Ta2Si(112)/cubic C(111) by r2SCAN+rVV10 with HSE06 band edges (remark: this method failed a lab check: a barrier's change between two metals on one substrate) => n-type Schottky barrier 3.99 eV, p-type Schottky barrier 1.31 eV
TaB on CdTe(001) by r2SCAN => interfacial energy 2.12 J/m2
interface between Er3Si5 and Si(100), with interfacial In by r2SCAN with HSE06 band edges (remark: this method failed its lab check; 4f levels left out) => n-type Schottky barrier 0.19 eV, p-type Schottky barrier 0.93 eV
NbS2 contact to ZrS2 monolayer by r2SCAN+rVV10 => energy per unit area to separate the interface into unrelaxed slabs 0.259 J/m2, interfacial spacing 3.244 Å, work function Φ of the contact 6.292 eV, ΔE_vac on adding the sheet -0.097 eV
ZnGeAs2(101)/CuAlSe2(101), lattice match 2 by r2SCAN+rVV10 with dielectric-dependent hybrid r2SCAN band edges (remark: this method missed its lab check) => valence band offset E_v(ZnGeAs2) − E_v(CuAlSe2) 0.60 eV, conduction band offset E_c(ZnGeAs2) − E_c(CuAlSe2) -0.98 eV
Pb substituting for Ge or Si at the Si0.5Ge0.5/Si(110) heterointerface, 1.19×10¹⁴ atoms/cm² by r2SCAN (remark: the alloy is an ordered stand-in) => E_seg (from bulk Si) -0.01 eV, bulk-to-interface segregation energy ΔE_seg (Si0.5Ge0.5 bulk reference) -0.02 eV, dopant energy difference (Si0.5Ge0.5 interior minus Si interior) 0.01 eV, band line-up shift (Si0.5Ge0.5 minus Si) -0.01 eV
triclinic HfZrO4(001) [baddeleyite (001)] covered by t-HfO2(001) by r2SCAN+rVV10 => ideal work of separation 3.66 J/m2, minimum interfacial distance 2.13 Å, interface dipole Δ 0.04 eV
Bi2Te3(0001) covered by Ti5Si3(0001) by r2SCAN+rVV10 (remark: this method failed a lab check: work of separation) => ideal work of separation 2.12 J/m2
interface between Zr2Pd and BP(001) by r2SCAN => interfacial energy 0.07 J/m2
β-(AlxIn1−x)2O3 (x = 0.75)/β-Ga2O3 interface on a (001) β-Al1.5In0.5O3 substrate by a dielectric-dependent hybrid with spin–orbit coupling (remark: this method failed a lab check: barrier for holes) => valence band offset E_v(β-Al1.5In0.5O3) − E_v(β-Ga2O3) -0.256 eV
AgGaTe2(110)/InGaSb2(112) [zincblende (110)], lattice match 2 by r2SCAN+rVV10 with dielectric-dependent hybrid r2SCAN band edges (remark: not checked against measurements) => valence band offset E_v(AgGaTe2) − E_v(InGaSb2) -0.59 eV, conduction band offset E_c(AgGaTe2) − E_c(InGaSb2) 0.51 eV
Pm-3m HoMg(100) on P63/mmc MoS2(0001) by r2SCAN+rVV10 (remark: this method failed a lab check: work of separation) => ideal work of separation 1.82 J/m2